When La3CoIn3Ge2 (P-62m) is calculated with r²SCAN, the n(Ge 4p) per atom summed over filled states is 2.8 and the mean energy of the filled germanium 4p states measured from the Fermi level is -2.24 eV. When Ba4Pd3Ge (Pmm2) is calculated with r²SCAN, the n(Ge 4p) per atom summed over filled states is 3.8 and the mean energy of the filled germanium 4p states measured from the Fermi level is -1.49 eV. When Ba2RuPtP (P4/nmm) is calculated with r2SCAN+rVV10, the n(Ba 5p) per atom summed over filled states is 6.0, the mean energy of the filled barium 5p states measured from the Fermi level is -13.81 eV, the n(Ru 4d) per atom summed over filled states is 7.6, the mean energy of the filled ruthenium 4d states measured from the Fermi level is -2.86 eV, the n(Pt 5d) per atom summed over filled states is 9.5 and the mean energy of the filled platinum 5d states measured from the Fermi level is -2.93 eV. We ran r²SCAN on La2Pt4Zn3Al (P-4m2) and found that its n(La 5d) per atom summed over filled states is 2.2, its mean energy of the filled lanthanum 5d states measured from the Fermi level is -2.94 eV, its n(La 4f) per atom summed over filled states is 0.2, its mean energy of the filled lanthanum 4f states measured from the Fermi level is -2.24 eV, its n(Pt 5d) per atom summed over filled states is 9.2 and its mean energy of the filled platinum 5d states measured from the Fermi level is -3.52 eV. We ran r²SCAN on Ni3Rh3Ga (R-3) and found that its n(Ga 4p) per atom summed over filled states is 2.4 and its mean energy of the filled gallium 4p states measured from the Fermi level is -4.12 eV. We ran r2SCAN+rVV10 on Na3YI6 (C2) and found that its n(Y 4d) per atom summed over filled states is 1.7, its n(I 5p) per atom summed over filled states is 5.5 and its occupied I 5p band centre relative to the VBM is -1.14 eV. When SrMgAlSn2 (I-4m2) is calculated with r²SCAN, the n(Al 3p) per atom summed over filled states is 2.4, the mean energy of the filled aluminum 3p states measured from the Fermi level is -3.60 eV, the n(Sn 5s) per atom summed over filled states is 1.6, the mean energy of the filled tin 5s states measured from the Fermi level is -7.41 eV, the n(Sn 5p) per atom summed over filled states is 3.5 and the mean energy of the filled tin 5p states measured from the Fermi level is -2.60 eV. When Ac(OH)2Cl (P21/m) is calculated with r²SCAN, the n(H 1s) per atom summed over filled states is 0.3, the occupied H 1s band centre relative to the VBM is -4.82 eV, the n(Cl 3p) per atom summed over filled states is 5.4 and the occupied Cl 3p band centre relative to the VBM is -1.34 eV.